{"compound": "monoclinic Al₃YN₄", "space_group": "Cm", "system": "Ni at the Y position, atomically ordered alloy", "method": "DD-RSH-CAM", "remark": "less sure for a partly filled d or f shell; this method missed its lab check", "transition level above valence band (+1/0) [eV]": 0.80, "transition level below conduction band (+1/0) [eV]": 3.47, "transition level above valence band (0/-1) [eV]": 1.86, "transition level below conduction band (0/-1) [eV]": 2.41}
{"compound": "Ir", "space_group": "Fm-3m", "system": "(775) surface, unreconstructed, vicinal to (111)", "lab value": "Ir (fcc, Fm-3m): work function 5.27 eV", "method": "PBEsol", "remark": "not checked against measurements", "work function [eV]": 5.44}
{"compound": "o-Hf₀.₂₅Zr₀.₇₅O₂ (Pca2₁, polar) with 6.25% of O sites vacant and uncompensated", "system": "stress-free, one Zr₂₄Hf₈O₆₀ SQS, monodomain, 1 = long axis, 3 = polarization direction with fluorite as the nonpolar reference", "method": "r²SCAN+rVV10", "remark": "not checked against measurements", "elastic constant C11 [GPa]": 366, "elastic constant C22 [GPa]": 361, "elastic constant C33 [GPa]": 320, "elastic constant C23 [GPa]": 116, "elastic constant C13 [GPa]": 109, "elastic constant C12 [GPa]": 150}
{"compound": "amorphous Ga-Zn-O with Ga:Zn = 1:2", "system": "O atom (bonded to 2 Ga and 1 Zn; 3.35 Å from the defect) at interstitial H (charge -1; as H on metal; nearest metals Zn at 1.6 Å, Zn at 1.8 Å, Zn at 2.8 Å, Zn at 3.2 Å and Ga at 3.3 Å)", "method": "HSE06 on r²SCAN geometries", "remark": "such values missed their lab check; a learned potential made the glass; usually not the lowest form at this charge; includes a lasting rearrangement of the glass", "quadrupole coupling C_Q of ¹⁷O [MHz]": 5.62}
{"compound": "amorphous phase of In-Ga-Zn-O with 2:1:2 cation stoichiometry", "system": "O atom (neighbours Zn at 1.90 Å (which has 3 O), In at 2.07 Å (5 O), In at 2.07 Å (4 O); 3.07 Å from the defect) at an O vacancy (charge +1; the missing O was bonded to 1 In and 3 Zn; nearest metals Zn at 1.6 Å, Zn at 1.9 Å, In at 2.5 Å, Zn at 3.2 Å and Zn at 3.5 Å)", "method": "r2SCAN", "remark": "not checked against measurements; a learned potential made the glass; this form is never the stable one in HSE06", "isotropic ¹⁷O hyperfine coupling [MHz]": -25.6, "principal ¹⁷O hyperfine value (smallest in size) [MHz]": -19.1, "principal ¹⁷O hyperfine value (middle in size) [MHz]": -19.5, "principal ¹⁷O hyperfine value (largest in size) [MHz]": -38.2}
{"compound": "the reaction Si3H8* → SiH3SiHSiH3* + H* on Ni/Si-terminated NiSi(111) precovered with 2.6 Si per nm²", "system": "1.16 nm² cell", "method": "harmonic transition-state theory on RPBE//rev-vdW-DF2", "log10 of the backward rate constant in s⁻¹ (300 °C, per site at unit coverages)": 0.8, "log10 of the reaction probability per collision from the gas (300 °C)": -12.3}
{"compound": "monoclinic zirconia", "system": "Hf at the Zr position, charge 0, atom: Zr with 7 O at 2.05 to 2.28 Å, 3.9 Å from the defect", "method": "r²SCAN ΔSCF", "remark": "such values missed their lab check, which had only other elements", "core-level Zr 3d binding-energy shift (relative to the perfect crystal) [eV]": -0.01, "initial-state part of the Zr 3d shift (relative to the perfect crystal) [eV]": -0.01, "final-state (screening) part of the Zr 3d shift (relative to the perfect crystal) [eV]": 0.00}
{"compound": "Mo(110), with half a layer of O in threefold hollows (2×1)", "system": "Al atom (in AlCl2; bonded to 2 Cl, and to 2 O of the surface) of reacted AlCl3 (split into AlCl2 (on O) and Cl (on Mo)), coverage 0.89 per nm²", "method": "r²SCAN ΔSCF on r²SCAN+rVV10 geometries", "remark": "its lab check passed, but had no case like this; its calibration, in a metal, may not carry over; other products may be lower", "core-level Al 2p3/2 binding energy (from the Fermi level, calibrated to one measured line) [eV]": 74.70}
{"compound": "the reaction CH2C(O)CHC(CH2)O* + O* → CH2C(O)CHC(CH)O* + OH* on Rh(211)", "method": "rev-vdW-DF2", "C-H distance in the transition state (breaking bond) [Å]": 1.61, "H-O distance in the transition state (forming bond) [Å]": 1.11, "magnitude of the transition state's imaginary frequency (rigid slab) [cm-1]": 751, "net Bader charge on the adsorbate in the transition state [e]": -1.41, "zero-point correction to the forward barrier [eV]": -0.16}
{"compound": "rupture of the Si–Br bond of the post-halogen-etch silicon model cluster SiH₂(SiH₃)–Br by HF(aq)", "system": "3 extra explicit H2O, [etchant] = 1 M, associative pathway", "method": "PBE0-D3(BJ)/SMD//B3LYP-D4", "remark": "this method missed its lab check; the change with temperature is unreliable; rough, as its top isn't a saddle", "log10 of the Eyring rate per bond in s⁻¹ (80 °C, 1 mol/L of etchant)": 6.1}
{"compound": "amorphous In-Zn oxide (In:Zn = 2:1)", "system": "O atom (bonded to 4 In; 3.04 Å from the defect) (the higher in coupling of 2 such) at an O vacancy holding two H (charge +2; as one H on metal and a hydroxyl; the missing O was bonded to 4 In; nearest metals In at 2.1 Å, In at 2.2 Å, In at 2.7 Å, In at 3.1 Å and In at 3.5 Å)", "method": "HSE06 on r²SCAN geometries", "remark": "such values missed their lab check; a learned potential made the glass", "quadrupole coupling C_Q of ¹⁷O [MHz]": -2.43}
{"compound": "In₂O₃ in the amorphous phase", "system": "In atom (bonded to 5 O; 3.54 Å from the defect) at an O vacancy (charge +2; the missing O was bonded to 4 In; nearest metals In at 2.0 Å, In at 2.4 Å, In at 2.5 Å, In at 2.7 Å and In at 3.2 Å)", "method": "r2SCAN", "remark": "not checked against measurements; a learned potential made the glass; includes a lasting rearrangement of the glass; without the cell's charged background, about 0.2 eV higher per unit of positive charge; with the core hole its sign may differ", "initial-state In 1s binding-energy shift (relative to its element's mean in the defect-free film) [eV]": -0.22, "initial-state In 1s binding-energy shift (relative to the same atom without the defect) [eV]": -0.11}
{"compound": "bilayer of α-In2Se3-type Ga2Se3 (fourfold side down) on α-In2Se3-type Ga2Se3 (fourfold side up) midway between AcBbA BaAcB and AcBbA CbBaC stacking", "system": "stacking order: bottom → top, anions: uppercase", "method": "rev-vdW-DF2", "remark": "not checked against measurements; sensitive to the choice of valence shells", "energy relative to AcBbA BaAcB stacking [meV per unit cell]": 12.48, "interlayer spacing between the facing atomic planes [Å]": 3.338}
{"compound": "gaseous SiH3(vinyl)", "system": "name: vinylsilane", "method": "ωB97X-D3(BJ)", "Si-H distance (center to ligand) [Å]": 1.485, "Si-C distance (center to ligand) [Å]": 1.862, "smallest C-Si-H angle [degrees]": 109, "largest C-Si-H angle [degrees]": 111, "smallest H-Si-H angle [degrees]": 108, "largest H-Si-H angle [degrees]": 109}
{"compound": "bilayer of a-HfO₂ on top of a-Al₂O₃", "system": "Al atom (bonded to 4 O at 1.72 to 2.02 Å; 1.8 Å from the defect's centre; 1.6 Å into the amorphous Al2O3 from the interface) at an O vacancy (charge 0; 1.9 Å into the amorphous Al2O3 from the interface) in a stack", "method": "HSE06 ΔSCF", "remark": "atoms' shifts narrowly missed their lab check; one small model of the interface; the frozen core made Al's shifts 12% off in test molecules", "core-level Al 2p binding-energy shift (relative to the same atom without the defect) [eV]": -0.71}
{"compound": "AlN glass", "system": "one H2 molecule, at the TS, bottleneck of one cell, ring = 3 Al + 3 N, d(bottleneck center–nearest atom) = 1.74 Å in the unperturbed host, guest–host d_min = 1.70 Å for H···N", "method": "r²SCAN+rVV10", "remark": "a learned potential made the glass; for the intact gas, which may also react with the glass", "harmonic wavenumber of the guest with the glass held still (highest mode) [cm-1]": 3830, "harmonic wavenumber of the guest with the glass held still (2nd highest mode) [cm-1]": 1510, "harmonic wavenumber of the guest with the glass held still (3rd highest mode) [cm-1]": 1440, "harmonic wavenumber of the guest with the glass held still (4th highest mode) [cm-1]": 1010, "harmonic wavenumber of the guest with the glass held still (5th highest mode) [cm-1]": 960}
{"compound": "silicon (Si)", "system": "Fe–Ga defect pair (Feᵢ–Ga_Si), charge 0, spin 3/2, about C3v symmetry, nucleus: Si with 1 Ga at 2.33 Å and 3 Si at 2.34 Å, 4.82 Å from the atom with the most spin", "method": "r²SCAN on HSE06 geometries", "net spin on the atom (in its Voronoi cell) [electrons]": 0.019}
{"compound": "SiHF* dissociation into SiF* and H* on the Si-terminated C49-TiSi₂(021) surface (a < c < b)", "method": "harmonic transition-state theory on RPBE//rev-vdW-DF2", "log10 of the forward rate constant in s⁻¹ (200 °C)": 10.1, "log10 of the forward rate constant in s⁻¹ (300 °C)": 10.6, "log10 of the forward rate constant in s⁻¹ (400 °C)": 11.0, "log10 of the backward rate constant in s⁻¹ (300 °C, per site at unit coverages)": 6.9}
{"compound": "clean Ru(0001)", "system": "band of the skeletal bend at N bonded to two C, Hf and Ru (the lower in wavenumber of 2 such; one mode per cell) at the reacting site after the step Hf(NMe2)4 → Hf(NMe2)3* + NMe2*, 1.0 nm² supercell", "method": "PBEsol", "remark": "not checked against measurements; the product may have lower forms", "infrared intensity (per cell, field normal to the surface) [km/mol]": 0.2}
{"compound": "amorphous Ga-Zn-O with Ga:Zn = 2:1", "system": "Ga atom (neighbours O at 1.83, 1.87 and 1.94 Å; H at 1.56 Å; nearest metal Zn at 2.85 Å; 1.56 Å from the defect) at an O vacancy holding two H (charge 0; as two H on metals; the missing O was bonded to 3 Ga; nearest metals Ga at 1.6 Å, Ga at 2.2 Å, Ga at 3.1 Å, Zn at 3.2 Å and Ga at 3.3 Å)", "method": "r2SCAN", "remark": "such values missed their lab check; a learned potential made the glass", "quadrupole coupling C_Q of ⁷¹Ga [MHz]": 26.3, "field-gradient asymmetry η": 0.81}
{"compound": "GaN (space group P63mc) doped with 1.2×10²¹ cm⁻³ Si (2.78% of the Ga sublattice)", "system": "non-SOC calculation, ordered array of neutral impurities, host at its undoped r2SCAN lattice constants", "method": "LAK on r²SCAN geometries", "remark": "not checked against measurements", "theoretical band gap of the undoped host [eV]": 2.704}
{"compound": "gaseous TaBr", "system": "name: tantalum monobromide", "method": "binary-encounter-Bethe (BEB) theory on Hartree-Fock orbitals with an ωB97M-V threshold", "remark": "not checked against measurements; its ionization threshold is unsure; Hartree-Fock's electronic state may differ from DFT's; a ground state's spin is unsure", "total electron-impact ionization cross section at 8 eV [Å²]": 0.0934, "total electron-impact ionization cross section at 10 eV [Å²]": 0.669, "total electron-impact ionization cross section at 12 eV [Å²]": 1.52, "total electron-impact ionization cross section at 15 eV [Å²]": 3.35, "total electron-impact ionization cross section at 20 eV [Å²]": 5.77, "total electron-impact ionization cross section at 30 eV [Å²]": 8.23}
{"compound": "amorphous silicon nitride with excess silicon and 13 at.% incorporated H (SiN:H, simulated as Si₅₂N₅₆H₁₆)", "system": "reaction Si-N + NH3 → Si-NH2 + H-N of one molecule with one Si-N bond, at one 1.75 Å bond picked for a low transition state, with the attacked Si bonded to 3 N and 1 Si, and the leaving N to 1 H and 2 Si at angles of 109° and 123° to the bond", "method": "PBE0-D3(BJ) on r²SCAN+rVV10 geometries", "remark": "the glass is a bond-switching model", "theoretical gap of the cell at Γ (before the molecule comes) [eV]": 3.99, "theoretical gap of the cell at Γ (with the molecule beside it, before it reacts) [eV]": 3.95}
{"compound": "Al3Hf", "space_group": "I4/mmm", "system": "jump of one host Al atom into a neighboring Al vacancy, 2.96 Å jump with fractional vector 0, -0.5, 0.25, from the 2b Al site to the 4d Al site, D022 structure", "method": "r²SCAN + a wind-force scattering model", "remark": "this method missed its lab check; the scattering model may not suit this case; its sign is often wrong in transition metals", "electron-wind coefficient K, the wind's effective charge times the resistivity (negative if pushed along the electron flow) (current along the jump) [μΩ cm]": -282, "electron-wind coefficient K, the wind's effective charge times the resistivity (negative if pushed along the electron flow) (current along c) [μΩ cm]": -303, "electron-wind coefficient K, the wind's effective charge times the resistivity (negative if pushed along the electron flow) (current across c) [μΩ cm]": -255}
{"compound": "cubic carbon (C)", "space_group": "Fd-3m", "system": "H–H defect pair (Hᵢ–Hᵢ), charge 0, C3v symmetry, local vibrational mode: the 2nd highest of 3, shared by the defect's H and H", "method": "HSE06 at r²SCAN's lattice", "harmonic wavenumber [cm-1]": 3715}
{"compound": "ferroelectric lithium tantalate", "system": "Ti at the Li position", "method": "r²SCAN with HSE06 band edges", "remark": "such peaks were too low in GaN; this method missed its lab check on levels", "emission peak if radiative (hole capture at charge +2) [eV]": 2.87}
{"compound": "gaseous BN", "system": "name: boron mononitride", "method": "CCSD(T)//ωB97X-D3(BJ)", "adiabatic ionization energy [eV]": 11.29, "adiabatic electron affinity [eV]": 3.12}
{"compound": "amorphous phase of In-Ga-Zn-O with 1:1:2 cation stoichiometry", "system": "Ga atom (bonded to 5 O at 1.85 to 2.14 Å), defect-free, melt-quenched sample 5", "method": "LAK on r²SCAN geometries", "remark": "such values missed their lab check; a learned potential made the glass", "quadrupole coupling C_Q of ⁷¹Ga [MHz]": -20.1}
{"compound": "m-Hf₀.₅Zr₀.₅O₂ (-101) slab in vacuum (P21/c, 8 cation layers)", "system": "alternating Hf and Zr planes, 1 × (2 N substituted for 3 O) per 35 Å² cell on each surface", "method": "HSE06 on r²SCAN+rVV10 geometries", "remark": "not checked against measurements", "surface energy (mean of both faces, relative to the crystal and free NH3 and H2O at 0 K) [J/m2]": 3.22, "energy relative to the bulk monoclinic (P21/c) phase and free NH3 and H2O at 0 K [meV per cation]": 880.7, "energy change from the bare film (per 3 O replaced by 2 N, taking up NH3 and giving off H2O, negative if favorable) [eV]": 3.961, "magnitude of the difference between its faces' vacuum levels [eV]": 0.01, "change in ionisation energy from the bare film (from the bulk band edge, mean of both faces) [eV]": 0.30}
{"compound": "4H-silicon carbide", "space_group": "P6₃mc", "system": "Be at the C position, at a cubic (k) C lattice site, total spin moment 3 μB in the +1 charge state and 2 μB in the 0 charge state", "method": "r2SCAN", "remark": "one charge is never the lowest (negative U); the same atoms are lower as another defect; the spin is unsure; this method missed its lab check", "transition level above valence band (+1/0) [eV]": 0.75, "transition level below conduction band (+1/0) [eV]": 1.86}
{"compound": "isolated neutral Sb–Au diatomic system", "system": "head-on impact, CM-frame energies, lowest electronic state obtained", "method": "scalar-relativistic r²SCAN", "remark": "not checked against measurements", "distance of closest approach (at 1000 eV) [Å]": 0.766, "distance of closest approach (at 3000 eV) [Å]": 0.564}
{"compound": "AlCpCl2 adsorbed on Al-terminated Al3Ta(110)", "method": "r²SCAN+rVV10//rev-vdW-DF2", "remark": "the same calculation in rev-vdW-DF2 missed its lab check", "adsorption energy (negative if bound) [eV]": -2.46, "formation energy (against Al(s), CH4(g), HCl(g) and H2(g)) [eV]": 1.76}